VASP (PBE) gives F on strained Si(111) (ε = +0.45%) an energy of grafting of -0.846 eV per site. VASP (PBE) gives C-face 3C-SiC(111) with 1/3 ML each of CN, F and P under +2% strain an energy of grafting of 0.520 eV per site, a surface ionization potential of 9.02 eV and an E_vac − E_CBM of 7.79 eV. PBEsol gives Si(111) with mixed Br/CN/I termination (1/3 ML each) under −2% strain an energy of grafting of -0.433 eV per site. PBEsol gives the hydrogen-terminated (111) diamond surface strained by −1.5% an energy of grafting of 0.000 eV per site. Our DFT code (LDA) gives SH/Si(111) an energy of grafting of -0.593 eV per site. VASP (PBE) gives ⅔ N + ⅓ CH3 on the C face of 3C-SiC(111) at +0.8% strain an energy of grafting of -0.411 eV per site, a surface ionization potential of 4.98 eV and an E_vac − E_CBM of 3.68 eV. PBEsol predicts that (111)-oriented germanium with a mixed monolayer (⅓ H, ⅔ CH3) under an applied strain of +0.5% has an energy of grafting of 0.305 eV per site.